Computed values

formula, space group, functional, reflectivity (450 nm) [%], reflectivity (550 nm) [%], reflectivity (633 nm) [%], reflectivity (650 nm) [%]
La2IrCuGe4, Amm2, DFT-r2SCAN, 44, 48, 51, 52
InAu4Mg2Ca, R-3m, DFT-r2SCAN, 74, 72, 68, 69
InIr2La2, Immm, DFT-r2SCAN, 48, 44, 47, 48
BiIrSb, P21/c, DFT-r2SCAN, 53, 50, 50, 50